Calculated properties

HfNbSe2Te2 (space group P-3m1, No. 164) was studied in rVV10, where its bulk modulus B0 equals 35 GPa.
Within PET-OMat-S+D3(BJ) (machine-learned potential), rubidium lutetium bromide (Rb3LuBr6) (space group R-3, No. 148) is found to have a bulk modulus B0 of 13 GPa.
intermetallic TiRu2IrAl2 (space group Cmmm, No. 65) was studied in PBEsol, where its bulk modulus B0 equals 234 GPa.
Cd3MgS3Se (space group R3m) was studied in PET-OMat-S (machine-learned potential), where its bulk modulus B0 equals 51 GPa.
intermetallic Ta2NbRu6Pt3 (space group C2/m, No. 12) was studied in MACE-MPA-0 (machine-learned potential), where its bulk modulus B0 equals 295 GPa.
Within HSE06, intermetallic Sc2Ru3Ir (space group R-3m, No. 166) is found to have a bulk modulus B0 of 218 GPa.
intermetallic NbMo2 (space group P4/nmm, No. 129) was studied in PBEsol, where its bulk modulus B0 equals 244 GPa.
hcp iron was studied in PET-OMAD-S (machine-learned potential), where its bulk modulus B0 equals 307 GPa. In experiments on Fe (Im-3m), the bulk modulus is 160 GPa (approximate).
Within PBEsol, vanadium niobium nitride (VNbN2) (space group Pmm2, No. 25) is found to have a bulk modulus B0 of 339 GPa.
intermetallic Sc2Fe3Ir (space group R-3m, No. 166) was studied in r2SCAN (remark: doubtful), where its bulk modulus B0 equals 144 GPa.
Cd2HgSTe2 (space group I-4m2, No. 119) was studied in PBEsol, where its bulk modulus B0 equals 47 GPa.
scandium indium sulfide (ScInS2) (space group R-3m, No. 166) was studied in MACE-MPA-0 (machine-learned potential), where its bulk modulus B0 equals 38 GPa.
calcium magnesium bismuth chloride (CaMgBiCl) (space group R-3m, No. 166) was studied in rVV10, where its bulk modulus B0 equals 38 GPa.
Within PET-OMAD-S (machine-learned potential), Cs2Sr2SbAs (space group P4mm, No. 99) is found to have a bulk modulus B0 of 17 GPa.
Within PBEsol, Sc4C2SbTe (space group P-6m2, No. 187) is found to have a bulk modulus B0 of 107 GPa.
AgS2 (space group Pa-3) was studied in r2SCAN, where its bulk modulus B0 equals 66 GPa.
hafnium palladium nitride (Hf2PdN) (space group R-3m, No. 166) was studied in PBEsol, where its bulk modulus B0 equals 191 GPa.
Within PBEsol, Ga2AlP2Sb (space group P3m1) is found to have a bulk modulus B0 of 70 GPa.
Within r2SCAN, Sc5YN6 (space group P2/m) is found to have a bulk modulus B0 of 202 GPa.
intermetallic MgScIrRh (space group F-43m, No. 216) was studied in PBEsol, where its bulk modulus B0 equals 156 GPa.
Within PBEsol, Ti4AuSiN2 (space group P-6m2) is found to have a bulk modulus B0 of 195 GPa.
TeP2O6F2 (space group P-3, No. 147) was studied in SevenNet-0+D3(BJ) (machine-learned potential), where its bulk modulus B0 equals 13 GPa.
silver copper iron oxide (AgCuFe2O4) (space group P-6m2, No. 187) was studied in r2SCAN (remark: doubtful: it relaxed to a cell whose proportions differ from the given one's by over 8%), where its bulk modulus B0 equals 155 GPa.
Within PBEsol, strontium lanthanum palladium phosphide (SrLaPd2P2) (space group P-3m1, No. 164) is found to have a bulk modulus B0 of 95 GPa.
Within PET-MAD-S 1.6 (machine-learned potential), intermetallic Sr2Zn (space group I4/mcm, No. 140) is found to have a bulk modulus B0 of 14 GPa.
Within PBEsol, Al2TeSSe (space group Cc, No. 9) is found to have a bulk modulus B0 of 24 GPa.
Within PET-OMat-S (machine-learned potential), intermetallic Mg2AgZn3 (space group R-3m, No. 166) is found to have a bulk modulus B0 of 68 GPa.
intermetallic Ta4Cu3AgAl4 (space group P2/m, No. 10) was studied in PBEsol, where its bulk modulus B0 equals 180 GPa.
Within PBEsol, cesium aluminum silicide (CsAlSi) (space group P63/mmc, No. 194) is found to have a bulk modulus B0 of 32 GPa.
Within PET-OMat-S (machine-learned potential), Cd4BeSeTe4 (space group R3m, No. 160) is found to have a bulk modulus B0 of 39 GPa.
Cs2PoBr5Cl (space group I4mm) was studied in PBEsol, where its bulk modulus B0 equals 11 GPa.
bismuth indium sulfide (BiInS2) (space group R3m, No. 160) was studied in PET-OMat-S (machine-learned potential), where its bulk modulus B0 equals 24 GPa.